Calculations on an In atom (bonded to 6 O at 2.13 to 2.38 Å) in a-InGaZnO4 (low density, 5.53 g/cc) (no defects, quench #7) with r²SCAN (remark: such values missed their lab check, which had only other elements; a learned potential made the glass) yield a quadrupole coupling constant C_Q of ¹¹⁵In of 151 MHz and an EFG asymmetry parameter η of 0.43.
With HSE06 on r²SCAN geometries, we obtain for an In atom (bonded to 5 O; 3.17 Å from the defect) at an O vacancy (charge +2; the missing O was bonded to 2 In and 2 Zn; nearest metals Zn at 2.1 Å, In at 2.4 Å, In at 2.5 Å, Zn at 2.5 Å and In at 3.2 Å) in amorphous 3:1:2 indium-gallium-zinc oxide (remark: such values missed their lab check, which had only other elements; a learned potential made the glass) a quadrupole coupling constant C_Q of ¹¹⁵In of -343 MHz.
With HSE06 on r²SCAN geometries, we obtain for an In atom (bonded to 6 O; 3.81 Å from the defect) at an O vacancy (charge 0; the missing O was bonded to 4 In; nearest metals In at 1.9 Å, In at 2.2 Å, In at 2.6 Å, In at 2.7 Å and Zn at 3.2 Å) in amorphous 2:1:1 indium-gallium-zinc oxide (remark: such values missed their lab check, which had only other elements; a learned potential made the glass) a quadrupole coupling constant C_Q of ¹¹⁵In of 256 MHz.
Calculations on an In atom (bonded to 5 O at 2.08 to 2.19 Å) (the higher in coupling of 2 such) in amorphous 10:1:1 indium-gallium-zinc oxide (no defects, quench #4) with HSE06 on r²SCAN geometries (remark: such values missed their lab check, which had only other elements; a learned potential made the glass) yield a quadrupole coupling constant C_Q of ¹¹⁵In of 212 MHz.
With LAK on r²SCAN geometries, we obtain for an In atom (bonded to 5 O; 3.73 Å from the defect) at an O vacancy holding two H (charge 0; as two H on metals; the missing O was bonded to 4 In; nearest metals In at 1.8 Å, In at 2.4 Å, In at 2.5 Å, In at 3.1 Å and In at 3.7 Å) in In2O3 in the amorphous state (remark: such values missed their lab check, which had only other elements; a learned potential made the glass; the sign means little, as η is near 1) a quadrupole coupling constant C_Q of ¹¹⁵In of 154 MHz.
Calculations on an In atom (bonded to 5 O and 1 H; to 5 O without the defect; 2.02 Å from the defect) at an O vacancy holding two H (charge 0; as two H on metals; the missing O was bonded to 4 In; nearest metals In at 2.1 Å, In at 2.2 Å, In at 2.7 Å, In at 3.0 Å and In at 3.5 Å) in amorphous In-Zn-O with In:Zn = 2:1 with r²SCAN (remark: such values missed their lab check, which had only other elements; a learned potential made the glass; the structure isn't a minimum in HSE06) yield a quadrupole coupling constant C_Q of ¹¹⁵In of -122 MHz and an EFG asymmetry parameter η of 0.85.
Calculations on an In atom (bonded to 6 O; 3.77 Å from the defect) at an O vacancy (charge 0; the missing O was bonded to 3 In and 1 Ga; nearest metals Ga at 1.5 Å, In at 1.8 Å, In at 2.3 Å, In at 2.8 Å and In at 3.8 Å) in amorphous 4:1:1 indium-gallium-zinc oxide with HSE06 on r²SCAN geometries (remark: such values missed their lab check, which had only other elements; a learned potential made the glass) yield a quadrupole coupling constant C_Q of ¹¹⁵In of 282 MHz.
Calculations on an In atom (with a share of the trapped electrons; neighbours O at 2.07, 2.20 and 2.41 Å; H at 2.19 Å; nearest metal Zn at 2.61 Å; 2.18 Å from the defect) at an O vacancy holding one H (charge -1; as H on metal; the missing O was bonded to 1 In, 1 Ga and 1 Zn; nearest metals Ga at 1.6 Å, In at 2.2 Å, Zn at 2.9 Å, In at 3.3 Å and In at 3.5 Å) in amorphous 5:1:6 indium-gallium-zinc oxide with r²SCAN (remark: such values missed their lab check, which had only other elements; a learned potential made the glass; it may ionize in a larger cell; metals trap two of the electrons, and in HSE06 such forms are almost never as stable as charge +1) yield a quadrupole coupling constant C_Q of ¹¹⁵In of -287 MHz and an EFG asymmetry parameter η of 0.47.